## Ag(100)/MgO/NiO heterostructure at −0.5% strain
PBE+U results
electron work function: 3.70 eV
ΔE_ordering: 63.2 meV
film force per width F/w: -0.591 N/m
work of separation: 0.335 J/m2

## Au(100)|MgO|MgO|NiO at +0.5% strain
PBE results
electron work function: 4.64 eV
ΔE_ordering: 131 meV
film force per width F/w: 2.86 N/m
work of separation: 0.476 J/m2